AlIn5N6 (P31m)
functional: DFT-r2SCAN
mean electron effective mass: 0.08 m_e

CdSnO3 (R32), +1.6% biaxial strain in the (11-20) plane, other dimensions held
functional: DFT-PBE
mean electron effective mass: 0.13 m_e

HgS3Se2Zn4 (Cm), +1% (0001) biaxial strain
functional: DFT-PBEsol
remark: doubtful: the gap is so narrow that the bands may be inverted
mean electron effective mass: 0.06 m_e

In2GaAlN4 (Pm), -1% uniaxial strain along [010]
functional: DFT (LDA)
mean electron effective mass: 0.13 m_e

LaBiAl2O6 (R32), +2.25% shear strain between [1-100] and [0001]
functional: DFT-PBEsol
remark: doubtful: the cells may differ in a second way, such as a distortion that only some of them made, so their differences needn't come from the stated change
mean electron effective mass: 0.35 m_e

GeO6Zr2 (P-3m1)
functional: PW91+U
mean electron effective mass: 1.13 m_e

Fe3InO6 (R3)
functional: PW91+U
mean electron effective mass: 2.88 m_e

matlockite-type ClFSr (P4/nmm), +2.4% (001) biaxial strain
functional: revPBE
mean electron effective mass: 0.58 m_e

Al2As3B (P3m1)
functional: DFT-r2SCAN
mean electron effective mass: 0.12 m_e

AlB2N3 (Cm)
functional: rev-vdW-DF2
mean electron effective mass: 0.96 m_e

Ga3AlP4 (P3m1)
functional: rSCAN
mean electron effective mass: 0.30 m_e

beta-trigermanium tetranitride
functional: r²SCAN+D3(BJ)
mean electron effective mass: 0.26 m_e

BaClK3Se2 (P4/mmm)
functional: rev-vdW-DF2
mean electron effective mass: 0.31 m_e

Al4AsP2Sb (Pmm2), -1% (010) biaxial strain
functional: DFT-PBEsol
mean electron effective mass: 0.26 m_e

GaIn2P3 (I-4m2), -2% (110) biaxial strain
functional: WC
mean electron effective mass: 0.08 m_e

alpha-trisilicon tetranitride, biaxially strained by +1% in the (0001) plane, cell otherwise fixed
functional: PBE+D3(BJ)
mean electron effective mass: 0.74 m_e
measured: Si3N4 (amorphous): electron mass = 0.5 m_e (film, approximate value)

YLuSi2O7 (C2)
functional: rSCAN
mean electron effective mass: 0.51 m_e

Sc2InAl2N5 (I4/mmm)
functional: DFT-PBEsol
mean electron effective mass: 0.27 m_e

Cd3Se3TeZn (P3m1)
functional: DFT-PBE
mean electron effective mass: 0.07 m_e

Cd2SeTe (Cm), [010] axis strained by +3%, remaining dimensions unchanged
functional: r²SCAN+D3(BJ)
mean electron effective mass: 0.09 m_e

HfO6Sr2Ti (Amm2), +2.4% [100] uniaxial strain
functional: DFT (LDA)
remark: doubtful
mean electron effective mass: 1.66 m_e

Pb4SSeTe2 (R3m), +1% (0001) biaxial strain
functional: DFT (LDA)
remark: doubtful: the gap is so narrow that the bands may be inverted
mean electron effective mass: 0.11 m_e

Al2O6SrTi (P4/mmm)
functional: PBE+U
mean electron effective mass: 0.97 m_e

GeSiO4 (Cmmm)
functional: DFT-r2SCAN
mean electron effective mass: 0.36 m_e

CaF4Pb (R-3m)
functional: WC
mean electron effective mass: 0.58 m_e

GeN8Si4Zr (Pm)
functional: DFT-PBE
mean electron effective mass: 0.73 m_e

FeLi2O3 (Cmc2_1)
functional: vdW-DF2
mean electron effective mass: 4.29 m_e

rutile tin(IV) oxide (P4_2/mnm), pressure: 4 GPa
functional: DFT (LDA)
mean electron effective mass: 0.21 m_e
measured: SnO2 (P42/mnm) at ambient pressure: electron mass = 0.3 m_e (density-of-states)

Al7InN8 (P3m1), at the lattice parameters of GaAl7N8
functional: DFT-PBEsol
mean electron effective mass: 0.55 m_e

CuMnO2 (P-1)
functional: LAK
mean electron effective mass: 1.09 m_e

GaIn3S2Se2 (P3m1), -3.6% (0001) biaxial strain
functional: PBE+D3(BJ)
mean electron effective mass: 0.14 m_e

Mo2STe3 (P3m1), -1% (0001) biaxial strain
functional: rev-vdW-DF2
remark: doubtful
mean electron effective mass: 0.53 m_e